RuAl (space group Pm-3m) | PBEsol + non-self-consistent spin-orbit coupling on rescaled r2SCAN geometries | bulk density of states at the Fermi level 0.787 states/(eV atom)
indium mononitride (InN) (space group P6_3mc), slip by 1/3[1-100] on the (0001) plane, in the glide set, with 2×10²⁰ free electrons per cm³ | r²SCAN | slip vector length 2.048 Å
a-Al2O3 with a surface OH coverage of 7.2 per nm², reaction [CH3O3S]* + Mo(CO)6 → [CH3O3S]Mo(CO)5* + CO at a full inhibitor layer of methanesulfonic acid (bound by MeSO3H + OH* → CH3SO3* + H2O; 3.6 per nm²), 1.11 nm² cell | rev-vdW-DF2//r2SCAN+rVV10 (remark: not checked against measurements; one patch of a glass that a learned potential made; the slab has a lower form) | transition-state energy (relative to the separated reactants) 1.03 eV | activation barrier (from the adsorbed state) 1.36 eV | reaction energy (from the separated reactants to the adsorbed products) 0.59 eV | reaction energy (from the separated reactants to the separated products) 0.77 eV
rhombohedral perovskite lanthanum aluminium oxide, defect pair of interstitial hydrogen and a fluorine-on-oxygen substitution (H_i–F_O), in its lowest form at each charge | r²SCAN (remark: rough, as the host's stress is far from linear; the pair may not be bound; not checked against measurements) | lowest principal value of the elastic dipole (positive if it expands the crystal) (charge +2, Fermi level at the valence band top) 2.4 eV | middle principal value of the elastic dipole (positive if it expands the crystal) (charge +2, Fermi level at the valence band top) 4.3 eV | highest principal value of the elastic dipole (positive if it expands the crystal) (charge +2, Fermi level at the valence band top) 12.7 eV
elemental silicon (Si) (space group Fd-3m), ordered alloy formed by replacing 1 out of every 32 Si atoms with Ge, neutral Si31Ge cell of symmetry I-43m, in tension along [111], other stresses relaxed | r²SCAN | volume change (at 1% tensile strain) 0.7 % | volume change (at 2.5% tensile strain) 1.7 % | volume change (at 5% tensile strain) 3.5 % | volume change (at 7.5% tensile strain) 5.3 % | volume change (at 10% tensile strain) 7.3 % | volume change (at 12.5% tensile strain) 9.5 %
amorphous InGaZnO4 of low density (4.75 g/cm³), nearest metal to an H on metal at an O vacancy holding one H (charge -1; with two electrons trapped on metals) | r2SCAN ΔSCF (remark: not checked against measurements; a learned potential made the glass; most sites may ionize in a larger cell; some sites include a lasting rearrangement of the glass; most sites are probably less stable than at charge +1) | scatter (1σ) of the core-level Ga 2p binding-energy shift (over 16 sites where that is Ga) 0.27 eV
O vacancy near the amorphous Al2O3/amorphous InGa3Zn2O8 interface, 1.7 Å into the amorphous InGa3Zn2O8 from interface 2, total charge +2, reaction: H in the O vacancy + H on a nearby anion → the vacancy + H2 | r2SCAN + transition-state theory with a kT/h prefactor (remark: one path at one site in one model; may include a change elsewhere in the stack; not checked against measurements) | log10 of the zero-point-corrected reverse rate per second (at 125 °C) 0.6 | log10 of the zero-point-corrected reverse rate per second (at 400 °C) 5.8
beta-Si3N4 (0001) with 6.0 OH and 6.0 NH groups per nm², reaction MoO2Br2 → MoO2Br2(HO)* (in which the surface's Si-O bond parts, with what it took from the surface in brackets), 1.50 nm² cell, gas at 10 Pa | transition-state theory on optB88-vdW//r2SCAN+rVV10 (remark: r2SCAN+rVV10 missed its lab check on sticking probabilities; the slab has a lower form; with estimated vibrations) | log10 of the rate constant of the reaction from the adsorbed state in s⁻¹ (250 °C) -0.6
gaseous InMe(OH)⁺, singlet, cation of: hydroxo(methyl)indium | ωB97X-D3(BJ) | Hirshfeld charge on the In atom 1.05 e | Hirshfeld charge on the methyl ligand 0.10 e | Hirshfeld charge on the hydroxo ligand -0.15 e
fluorinated (111)-oriented slab of bixbyite Y2O3 with 3.1 × 10¹⁴ fluorine atoms per cm², reaction Y* + 3 F* + CH4(g) → Y vacancy + YF2(CH3)(g) + HF(g) at a top Y atom (originally bonded to 3 O and 3 F), 1.94 nm² cell | rev-vdW-DF2//r2SCAN+rVV10 (remark: r2SCAN+rVV10 missed its lab check on which materials etch) | overall reaction energy per atom removed 10.54 eV
monoclinic P21/c Hf0.5Zr0.5O2 with 6.25% cation-site Ga doping and 1.56% of O sites vacant for charge compensation, stress-free, one quasi-random Hf15Zr15Ga2O63 cell | PBEsol (remark: not checked against measurements) | shortest edge of the pseudocubic cell 5.114 Å | middle edge of the pseudocubic cell 5.162 Å | longest edge of the pseudocubic cell 5.290 Å
gas-phase dissociative electron attachment e⁻ + SiH2=NH → SiH2 + NH⁻, parent molecule: silanimine | B2GP-PLYP-D3(BJ)//ωB97X-D3(BJ) (remark: not checked against measurements) | thermochemical threshold energy at 0 K 4.43 eV
gaseous FeS⁻, sextet, anion of: iron monosulfide | B2GP-PLYP-D3(BJ)//ωB97X-D3(BJ) (remark: the quartet is spin-contaminated, so the true gap may differ much; a ground state's spin is unsure) | electronic energy of the quartet relative to the sextet 0.17 eV
amorphous In-Ga-Zn-O (In:Ga:Zn = 4:1:1), O atom (bonded to 2 In and 1 Ga at 1.86 to 2.10 Å), defect-free, quenched sample 3 | r2SCAN with semicore states (remark: such values missed their lab check; a learned potential made the glass) | quadrupole coupling C_Q of ¹⁷O 4.55 MHz
Al3 Cu2 (space group P-3m1), interstitial chlorine (Cl_i) | LAK + defect scattering theory (remark: not checked against measurements; another form has nearly the same energy) | residual resistivity in the dilute limit (averaged over directions) 15.3 μΩ cm per at.%
B2 Rh5 Sc3 (space group P4/mbm), r2SCAN structure | PBEsol | ballistic conductance per area (across the (001) plane) 0.578 ×10¹⁵ S/m² | ballistic conductance per area (across the (100) plane) 0.309 ×10¹⁵ S/m² | ballistic conductance per area (across the (110) plane) 0.286 ×10¹⁵ S/m² | ballistic conductance per area (across the (101) plane) 0.573 ×10¹⁵ S/m² | ballistic conductance per area (across the (111) plane) 0.566 ×10¹⁵ S/m²